Computed values

With TASK, we obtain for CuSiAsS (No. 160) a conduction-band effective mass of 0.27 m0.
With TM, we obtain for CsAlAsH (No. 156) (biaxial ε_∥ = +2.4%, (0001) plane) a conduction-band effective mass of 0.19 m0.
With PBEsol, we obtain for Ga2O3 (No. 60) a conduction-band effective mass of 0.21 m0. In experiments on Ga2O3 (β, C2/m), the electron mass is 0.28 m_e (isotropic average, n-type, optical Hall effect).
Calculations on InSH (No. 6) (+2% uniaxial deformation along [001]) with LDA yield a conduction-band effective mass of 0.28 m0.